LiTiPO5 in Pnma / HSE06 / calculated largest eigenvalue gap in the neighborhood of the Fermi level: 5.149 eV / calculated ε(lowest unoccupied) − ε(highest occupied): 5.149 eV
HfZrO4 (HZO), thin (010)-oriented layer, ~10 Å thick, indexed on the ordered crystal's axes / PBEsol / calculated smallest direct gap: 3.432 eV